{"formula": "β-Si3N4(0001), surface coverage 6.0 NH2 nm⁻² and 6.0 NH nm⁻²", "case": "reaction N-SiH2(NEt2)* + NH3 → N-SiH2(NH2)* + HNEt2 (co-reactant's ligand exchange; following N-H* + SiH2(NEt2)2 → N-SiH2(NEt2)* + HNEt2; the grafted Si is bonded to one NH of the surface), in-plane supercell area 1.50 nm²", "xc": "r2SCAN+rVV10", "r(Si-N), bond formed, in the product geometry [Å]": 1.71}